Q: What does r²SCAN+rVV10 give for the band of the O-H stretch of weakly hydrogen-bonded OH bonded to Si (one mode per cell) at the reacting site before the step O-Ru(EtCp)* + N2H4 → O-Ru(NHNH2)* + EtCpH (earlier: Ru(EtCp)(dmpd) binds at O-H and loses dmpd as Hdmpd; dmpd = 2,4-dimethylpentadienyl) on α-cristobalite SiO2(101) with a single-silanol density of 4.9 nm⁻² (1.6 nm² cell) (remark: such values missed their lab check in r2SCAN+rVV10; rough for a hydrogen-bonded group)?
A: The anharmonic wavenumber estimated from a Morse potential is 3485 cm-1.